Simulation summary

gaseous Se(NEt2)(OH)⁻, doublet, anion of: (diethylamido)(hydroxo)selenium
functional: ωB97X-D3(BJ)
interatomic distance d(Se-N): 1.991 angstrom
interatomic distance d(Se-O): 2.094 angstrom
N–Se–O angle: 150 degrees